HSE06+D3(BJ) predicts that C6Cl4S4 (P21/c, no. 14) (-1.2% uniaxial strain along [001]) has a calculated band gap of 2.0 eV.